First-principles data

Compound	Symmetry	Case	Functional	Remark	Result
HfZrTi2As2	I4mm	-	PET-OMAD-S (machine-learned potential)	-	G<sub>VRH</sub> 58.98 GPa; Hill Young's modulus E<sub>H</sub> 153.7 GPa; elastic stiffness c11 177.7 GPa; elastic stiffness c12 125.7 GPa; elastic stiffness c13 81.51 GPa; elastic stiffness c33 235.1 GPa
CdZn2STeSe	I2_12_12_1, orthorhombic	-	Stillinger-Weber (force field)	-	K<sub>0</sub> 80 GPa
β-FeSi<sub>2</sub>	-	Ir on the Fe site (site 1 of 2), on 1 of 8 sublattice sites	PBEsol	-	length of lattice vector a 9.878 Å; b-axis length 7.766 Å; c 7.822 Å; mean distance between the dopant and its 8 nearest neighbours 2.439 Å; relative variation of the volume per atom 2.728 %
CuIn2	I41/acd	neutral In-on-Cu antisite, 24-atom cell, Cu-rich	PET-OMat-S (machine-learned potential)	-	E<sub>f</sub> 0.80 eV
Rh<sub>3</sub>V	Pm-3m, cubic	Cu on the vanadium site, on 1 of 8 sublattice sites	WC	doubtful: it includes the strain energy of another functional's geometry	ΔE<sub>sub</sub> 1.80 eV
ordered Ga<sub>0.5</sub>Al<sub>0.5</sub>Te	P-6m2, hexagonal	Si on the Ga site, on 1 of 8 sublattice sites	r2SCAN+D3(BJ)	-	ΔE<sub>sub</sub> 1.84 eV
HfGeN<sub>2</sub>O	Cm, monoclinic	Si on the N site (next to 2 Ge and 1 Hf), on 1 of 14 sublattice sites	r²SCAN	-	total magnetic moment per cell 1 μB; max. atomic spin moment m<sub>s</sub> 0.352 μB
ordered Sn<sub>0.5</sub>Ge<sub>0.5</sub>	Cm, monoclinic	-	HSE06	-	density of electronic states g(E) within roughly 0.4 eV on either side of the Fermi level 0.044 states/eV per atom
Ga2SnBi2	I4/mmm	(101) surface, 3.7 Å film	PBEsol	doubtful	density of electronic states g(E) within roughly 0.2 eV on either side of the Fermi level 0.638 states/eV per atom
HfPd3Al2	P-3m1	-	PBEsol	-	lowest optical phonon frequency at Γ (imaginary shown as negative) 47.07 cm⁻¹
InTi<sub>5</sub>(10-10) surface	P-62m, hexagonal	t<sub>film</sub> = 13.1 Å	r2SCAN+SOC	-	density of electronic states g(E) within roughly 0.2 eV on either side of the Fermi level 1.230 states/eV per atom
Bi<sub>2</sub>CaO<sub>4</sub>	R-3m, rhombohedral	atomically thin sheet, 2L	HSE06	-	theoretical minimum direct band gap 3.743 eV
SnY<sub>4</sub>SbSe<sub>2</sub>	P2/m, monoclinic	-	PET-OMat-S (machine-learned potential)	-	G<sub>VRH</sub> 33.65 GPa; Hill Young's modulus E<sub>H</sub> 85.19 GPa; Poisson's ratio (Hill) 0.266; longitudinal sound velocity v<sub>l</sub> (polycrystalline) 4.280 km s⁻¹; transverse acoustic velocity v<sub>T</sub> in polycrystalline form 2.418 km s⁻¹; elastic Debye temperature θ<sub>D</sub> 266.2 K
InNaSe<sub>2</sub>(11-20) surface	R-3m, rhombohedral	t<sub>film</sub> = 7.9 Å	PBE0@PBE	-	theoretical minimum direct band gap 3.315 eV
Zr4Ta2C5	C2/m	-	r2SCAN+D3(BJ)-ATM	-	volume per atom 13.4 A^3/atom
Nb<sub>4</sub>N<sub>5</sub>	I4/m, tetragonal	B on the N site (4-fold site), on 1 of 20 sublattice sites	MGGAC	-	density of electronic states g(E) within roughly 0.4 eV on either side of the Fermi level 0.210 states/eV per atom